crystal  space group  method  formation enthalpy [eV atom⁻¹]  measured
ScMn6Ge6  P6/mmm  DFT (PBE)  -0.30  -
MgPtSi  Pnma  r2SCAN meta-GGA  -0.77  -
Rb2Y2NF5  P4/mmm  r2SCAN meta-GGA  -3.23  -
Lu2YFe3Al3  R-3m  DFT (PBEsol)  -0.32  -
Ca(O2)2  P4/mmm  r2SCAN meta-GGA  -1.20  -
MnMoO4  I41/a  PBE+U  -2.03  MnMoO4 (C2/m): formation enthalpy = -290.7 kcal/mol (298 K)
alpha-MgSO4  -  HSE06 hybrid DFT  -2.03  formation enthalpy = -1284.9 kJ/mol (298 K)
Mg3Ge2O5(OH)4  P31m  r2SCAN+rVV10  -2.06  -